Crystal	System	Functional	Remark	Log10 of the uptake rate on Mo(110) over that on Si3N4 (250 °C)
clean Mo(110) vs. a-Si$_3$N$_4$ bearing 4.3 NH$_2$/nm² and 4.3 NH/nm²	initial uptake of MoCl5 after the inhibitor CF3COOH (100 Pa; a layer with a one-molecule gap in each cell wherever it stays), p$_{precursor}$ = 10 Pa	transition-state theory on r²SCAN+rVV10 (no better than guessing on published processes)	this method missed its lab check on sticking probabilities; first steps on ideal surfaces, not a film's selectivity; one patch of a glass that a learned potential made; the slab has a lower form; this approach missed its lab check on selectivity; uptake on Mo(110) is rough; uptake on Si3N4 is rough	6.7